Q: What does hybrid DFT (HSE06) give for Zr migration by the interstitial mechanism in zinc-blende SiGe (space group F-43m) (an ordered alloy, path: the lowest for long-range travel, charge 0) (remark: not checked against measurements)?
A: The lowest eigenvalue of the saddle-point elastic dipole tensor relative to the orientation-averaged ground state (positive for lattice expansion) is -2.4 eV, the intermediate principal value of the saddle-point elastic dipole tensor relative to the orientation-averaged ground state (positive = expansive) is 5.4 eV and the max. principal value of the migration dipole tensor, transition state minus orientational average of the ground state (> 0 for expansion) is 15.9 eV.

Task: estimate the DFT (r2SCAN) result for wurtzite-structure GaN with 33.3% of its cation sites occupied by In ((0001)-oriented film at 0% biaxial strain, single Ga32In16N48 special quasirandom structure, monodomain) (remark: not checked against measurements).
Answer: 33 component of the piezoelectric stress tensor e 0.91 C/m², 31 component of the piezoelectric stress tensor e -0.48 C/m², 15 component of the piezoelectric stress tensor e -0.34 C/m² and effective piezoelectric stress coefficient e31,f of a clamped film -0.75 C/m²

Task: estimate the DFT (r2SCAN) result for As replacing N (AsN) in beta-Si3N4 (charge state 0, at the N site coordinated by 3 Si at 1.73–1.74 Å) (remark: such values missed their lab check).
Answer: N 1s BE(defective) − BE(pristine), initial state only, 2-atom mean for the lower-valued of 2 kinds of site at 2.8 Å from the defect centre -0.25 eV, initial-state ΔE_B(N 1s) w.r.t. perfect crystal (avg. of 2 atoms at r = 2.8 Å from defect center, higher-valued of 2 site types at this r) -0.08 eV, initial-state N 1s BE shift vs. the perfect crystal (avg. of 2 atoms, 3.1 Å from defect center) 0.06 eV, initial-state N 1s BE shift vs. the perfect crystal (avg. of 3 atoms, 3.4 Å from defect center) 0.11 eV, N 1s E_B(defective) − E_B(pristine) in the initial-state picture for an atom 4.0 Å from the defect centre 0.17 eV and N 1s E_B(defective) − E_B(pristine) in the initial-state picture for an atom 4.8 Å from the defect centre 0.34 eV

Q: What does r2SCAN+SOC give for Zr5ZnSb3 (space group P63/mcm) (r2SCAN structure)?
A: The G/A (ballistic) across (0001) is 0.257 ×10¹⁵ S/m², the G/A (ballistic) across (10-10) is 0.233 ×10¹⁵ S/m², the G/A (ballistic) across (11-20) is 0.235 ×10¹⁵ S/m² and the G/A (ballistic) across (10-11) is 0.267 ×10¹⁵ S/m².

Q: What does LDA + Landauer transport give for cobalt at the Σ13 (510) symmetric tilt boundary about the [001] axis in fcc copper (Cu-site substitution, solute areal density 3.07 nm⁻²) (remark: the same calculation in r2SCAN missed its lab check on pure metals' clean boundaries; the functionals differ widely on the added resistance; what a magnetic solute adds depends strongly on the functional; may not be converged)?
A: The spin-resolved specific resistance (spin up) is 0.262 fΩ m² and the specific resistance for spin-down electrons is 1.07 fΩ m².

Q: What does ωB97M-V//ωB97X-D3(BJ) give for gaseous AlH2(NEtMe2)⁻ (anion of: (ethyldimethylamine)dihydridoaluminium)?
A: The spin multiplicity of the ground state is 1.

Task: estimate the binary-encounter-Bethe (BEB) theory on Hartree-Fock orbitals with an ωB97M-V threshold result for gaseous Ni(iPr-amd) (name: (N,N'-diisopropylacetamidinato)nickel) (remark: not checked against measurements; Hartree-Fock's electronic state may differ from DFT's).
Answer: σ_ion (total, electron impact, 8 eV) 0.203 Å², σ_ion (total, electron impact, 10 eV) 0.634 Å², σ_ion (total, electron impact, 12 eV) 1.30 Å², σ_ion (total, electron impact, 15 eV) 3.37 Å², σ_ion (total, electron impact, 20 eV) 8.85 Å² and σ_ion (total, electron impact, 30 eV) 17.3 Å²

Task: estimate the DFT-PBEsol result for F replacing Zr (FZr) in ZrSi2 (space group Cmcm, no. 63) (remark: not checked against measurements; a host atom left its site as it relaxed).
Answer: formation energy relative to the most stable F site in the extreme Zr-rich limit, where a native defect has zero formation energy 4.13 eV, formation energy relative to the most stable F site in the extreme Si-rich limit, where a native defect has zero formation energy 0.00 eV and defect formation energy relative to the lowest-energy F site, with chemical potentials halfway between their extremes 1.39 eV

Q: What does PBEsol ΔSCF on r2SCAN+rVV10 geometries give for a surface Al atom (bonded to 6 Ni and 4 Al, and to Cl of the adsorbate; 0.1 Å above the adsorbate-free surface's top heavy atom; one of 4 alike) beside intact adsorbed TaCl5 on bare NiAl(110) (coverage 1.08 per nm²) (remark: its lab check passed, but had no case like this; its calibration, in a metal, may not carry over)?
A: The Al 2p3/2 XPS peak position on a Fermi-referenced binding-energy scale calibrated with one measured line is 72.87 eV.

Task: estimate the harmonic transition-state theory on rev-vdW-DF2 result for the decomposition of adsorbed cyclic CH(SiH)CHCHCHCH to adsorbed cyclopentadienyl and adsorbed SiH on the silicon-terminated (011) surface of PtSi (axes ordered b < a < c) (remark: this method missed its lab check on barriers).
Answer: log10 k_fwd (s⁻¹) at 200 °C 5.7, log10 k_fwd (s⁻¹) at 300 °C 7.2, log10 k_fwd (s⁻¹) at 400 °C 8.2 and log10 of the reverse reaction rate per site in s⁻¹ at unit coverages and 300 °C 9.7

Q: What does DFT (r2SCAN) give for Si replacing Zn (SiZn) in wurtzite ZnO (space group P63mc, no. 186) (defect charge of +2)?
A: The Si displacement from the ideal lattice site is 0.01 angstrom.

Task: estimate the transition-state theory on optB88-vdW//r2SCAN+rVV10 result for H2 adsorbed on (0001) face of AlN with NH2 on three quarters of the surface aluminum atoms and NH3 on the remainder, after MoOCl4 converts one N-H* site to N-MoOCl3* with loss of HCl (at a gas pressure of 10 Pa, in a 1.00 nm² simulation cell) (remark: not checked against measurements; the polar slab has an unscreened field; the precursor's own reaction is doubtful; the reference surface relaxed to a lower form).
Answer: log10 θ_eq of the intact molecule at 250 °C, neglecting reactions -7.3

Q: What does DFT (r2SCAN) give for an O atom (bonded to 3 In; to 4 In without the defect; 1.92 Å from the defect) at interstitial H (charge -1; as a hydroxyl; nearest metals In at 2.6 Å, In at 2.6 Å, In at 2.6 Å, In at 2.8 Å and In at 3.1 Å) in amorphous In-Ga-O with In:Ga = 3:1 (remark: not checked against measurements; a learned potential made the glass; it may ionize in a larger cell; metals trap two of the electrons, and in HSE06 such forms are almost never as stable as charge +1; includes a lasting rearrangement of the glass; without the cell's charged background, about 0.2 eV higher per unit of positive charge; with the core hole its sign may differ)?
A: The O 1s XPS binding energy shift (initial-state approximation) referenced to the mean of all O sites in the defect-free film is -0.18 eV and the defect-induced initial-state shift in the O 1s binding energy of the same atom is -0.59 eV.

Q: What does HSE06-D3(BJ)//r2SCAN+rVV10 give for the reaction AsH2C(CH3)3(g) → AsHC(CH3)3* + H* (dissociative adsorption) at two neighbouring rebonded atoms at a step's foot (bare Si and bare Si) on otherwise H-covered Si(001)-2×1 with rebonded SB steps (4.73 nm² cell) (remark: not checked against measurements)?
A: The adsorption energy before reaction, E(adsorbed) − E(separated) is -1.55 eV and the energy of reaction, from isolated reactants to product is -3.12 eV.

Task: estimate the r2SCAN+rVV10 result for a freestanding (001)-oriented tetragonal Hf0.5Zr0.5O2 (P42/nmc) thin film with a thickness of 6 cation layers (indexed with a = 3.6 Å, b = 3.6 Å, c = 5.2 Å, alternating Hf/Zr layers, coverage of 1 HCl per 26 Å² surface cell on each side) (remark: not checked against measurements; the film left that phase as it relaxed, and what it became depends on the search).
Answer: average bond length in cation layer 1 from the surface (averaged over both surfaces) 2.100 angstrom, average bond length in cation layer 2 from the surface (averaged over both surfaces) 2.115 angstrom and average bond length in cation layer 3 from the surface (averaged over both surfaces) 2.116 angstrom

Task: estimate the hybrid DFT (HSE06) result for a vacancy of Al in alpha-Al2O3 (space group R-3c) (charge +3, spin 2, about C1 symmetry, nucleus: Al with 6 O at 1.82 to 1.94 Å, 1.9 Å from the atom with the most spin) (remark: a lower, rearranged state exists; the state is in doubt; the ground state is unsure; the isotropic part lacks core polarization).
Answer: smallest-magnitude principal component of A(²⁷Al) -8.52 MHz, ²⁷Al principal hyperfine constant A_ii (middle in magnitude) -8.86 MHz and aluminum-27 A-tensor principal value with the largest magnitude -9.67 MHz

Task: estimate the DFT-PBEsol result for Ruddlesden-Popper Sr5Ti4O13 ((001) film clamped to the lattice of SrMoO3, space group Cmc21) (remark: not checked against measurements).
Answer: strain energy E_strain relative to the zero-stress cell 103.5 meV per formula unit, average in-plane stress (tensile positive) 3.4 GPa and biaxial epitaxial strain η (negative = compressive, positive = tensile) 1.68 %

Task: estimate the HSE06 on r2SCAN geometries result for an O atom (bonded to 2 In and 1 Zn at 1.99 to 2.09 Å) in a-InGaZnO4 cooled at a rate of 270 × 10¹² K/s (quenched sample no. 7, free of defects) (remark: such values missed their lab check; a learned potential made the glass).
Answer: ¹⁷O QCC (C_Q) 6.31 MHz

Q: What does transition-state theory on r2SCAN+rVV10 give for one He atom on free-standing monolayer h-BN with a single N vacancy (the relaxed defect's two sides differ, and one is called the upper) (remark: not checked against measurements; rough, by a factor of ten or more; no tunnelling)?
A: The log10 k (through-sheet barrier-crossing rate k in s⁻¹ per opening, from gas at 1 bar, 25 °C) is -56.2, the log10 of the permeation rate prefactor (s⁻¹ per pore, from the gas phase at 1 bar, 25 °C) is 5.5, the log10 k (through-sheet barrier-crossing rate k in s⁻¹ per opening, from gas at 1 bar, 400 °C) is -21.2 and the log10 of the permeation rate prefactor (s⁻¹ per pore, from the gas phase at 1 bar, 400 °C) is 6.2.

Q: What does ωB97X-D3(BJ) give for the gas-phase reaction between RhCl3 and atomic H yielding RhCl2 and HCl by abstraction (remark: a ground state's spin is unsure)?
A: The activation entropy ΔS‡ at 298 K and 1 bar for the doublet pathway from isolated reactants is -89.1 J/(mol K) and the ZPE correction to the doublet barrier height measured from the isolated reactants is 13.8 kJ/mol.

Task: estimate the transition-state theory with Eckart tunneling on r2SCAN-D4//ωB97X-D3(BJ) result for InCl3 + SiH4 → In(SiH3)Cl2 + HCl (silylation, gas phase) (remark: not checked against measurements).
Answer: log10 k_HPL at 100 °C (k in cm³/molecule/s) -28.0, log10 k_HPL at 200 °C (k in cm³/molecule/s) -24.7, log10 k_HPL at 300 °C (k in cm³/molecule/s) -22.5 and log10 k_HPL at 400 °C (k in cm³/molecule/s) -21.0

Task: estimate the r2SCAN+rVV10 result for a freestanding ZrO2 membrane with (110) faces and 8 cation layers, derived from the monoclinic P21/c polymorph (39 Å² surface cell, 3 HF added to each of the top and bottom faces) (remark: not checked against measurements; sensitive to the arrangement of H; the k-mesh can miss a band edge).
Answer: E_vac − E_VBM averaged over both surfaces 8.04 eV, average electron affinity (EA) of the top and bottom surfaces 3.71 eV and calculated energy gap (counting any surface states) 4.33 eV

Q: What does HSE06 on r2SCAN+rVV10 geometries give for Pca2₁ HfO2 with 3.12% Sr on cation sites, compensated by vacancies on 1.56% of O sites (ε = -3% (biaxial), (111) film, Hf31SrO63 SQS supercell, uniform P reversal, oxygen moving across the cation planes via a Pbcm structure) (remark: not checked against measurements)?
A: The energy barrier to polarisation reversal, ΔE_b is 151.2 meV per formula unit.

Task: estimate the ωB97M-V//ωB97X-D3(BJ) result for the formation of IrH2(acac)(cod) from Ir(acac)(cod) and H2 by gas-phase oxidative addition (acac: acetylacetonate, cod: 1,5-cyclooctadiene) (remark: this method missed its lab check on transition metals' reaction enthalpies).
Answer: reaction enthalpy ΔH_r (298 K) -5.6 kJ/mol, Gibbs free energy of reaction at 100 °C and 1 bar 37.4 kJ/mol, Gibbs free energy of reaction at 200 °C and 1 bar 49.5 kJ/mol, Gibbs free energy of reaction at 300 °C and 1 bar 61.9 kJ/mol and Gibbs free energy of reaction at 400 °C and 1 bar 74.3 kJ/mol

Q: What does hybrid DFT (HSE06) give for Co replacing Si (CoSi) in 4H-SiC (hexagonal Si site, spin moment 0 μB in charge state +1 and 1 μB in charge state 0) (remark: a lower electronic state was found; from an extrapolated curve; such barriers missed their lab check, and real ones can be far lower)?
A: The classical activation energy for electron capture at charge +1, from the CC diagram is 2.20 eV.

Task: estimate the transition-state theory on rev-vdW-DF2//r2SCAN+rVV10 result for bis(2,4-dimethylpentadienyl)ruthenium adsorbed on bare W(110) slab (at a gas pressure of 10 Pa, in a 1.13 nm² simulation cell) (remark: this method missed its lab check on desorption; crowded by its periodic images; the adsorbed molecule has a nearly broken bond).
Answer: log10 θ_eq of the intact molecule at 250 °C, neglecting reactions 0.0

Task: estimate the r2SCAN+rVV10 result for the anatase polymorph of TiO2 with 1 O-site vacancy and substitution of 1 Ti by Ca per 8 formula units (most stable of the configurations tested, unstressed, monoclinic Cm) (remark: not checked against measurements; the anatase cell is probably only metastable).
Answer: average Ti bond length 1.919 angstrom, CN_eff(Ti) 5.4, average Ca bond length 2.270 angstrom and CN_eff(Ca) 5.2

Task: estimate the PBEsol on r2SCAN+rVV10 geometries result for Mn in place of Al at the 180° domain wall on (10-10) in wurtzite AlN (the zigzag inversion boundary IDB*, charge -1, one defect per 93 Å² of wall) (remark: not checked against measurements; uncorrected for its images' field, which can attract the wall).
Answer: binding energy of the defect to the domain wall, positive for attraction 0.040 eV and defect energy offset between the two domains, magnitude 0.000 eV

Task: estimate the ωB97M-V//ωB97X-D3(BJ) result for the GaCl + Br⁺ dissociation channel of isolated GaClBr⁺ (remark: not checked against measurements).
Answer: energy of dissociation at 0 K 5.10 eV

Task: estimate the scalar-relativistic CCSD(T) result for an isolated system of one neutral manganese atom and one neutral tungsten atom (lowest electronic state found, head-on collision, vs. center-of-mass energy) (remark: not checked against measurements).
Answer: minimum approach distance at an energy of 300 eV 0.837 angstrom, minimum approach distance at an energy of 1000 eV 0.634 angstrom and minimum approach distance at an energy of 3000 eV 0.4584 angstrom

Q: What does r2SCAN-D4//PBE0-D3(BJ) give for the gas-phase reaction SiH3(NEtMe) → SiH4 + MeN=CHMe (remark: not checked against measurements)?
A: The H_TS − H_reactants at 298 K, single step is 277.2 kJ/mol.

Task: estimate the r2SCAN ΔSCF on r2SCAN+rVV10 geometries result for a surface Hf atom (bonded to 5 O and N, and to O of the adsorbate; 1.2 Å below the adsorbate-free surface's top heavy atom) beside reacted acetic acid (split into C2H3O2 (on Hf) and H (on N)) on aminated (001)-oriented monoclinic HfO2 with surface densities of 3.8 nm⁻² for bridging NH2 and 3.8 nm⁻² for bridging OH (surface coverage 0.95 nm⁻²) (remark: its lab check passed, but had no case like this; the surface is metastable, as it has a lower form; its calibration, in a metal, may not carry over; other products may be lower; less sure for a transition metal in a compound).
Answer: E_B(Hf 4f7/2) (adsorbate-free surface E_vac = 0, calibrated to one experimental line) 20.82 eV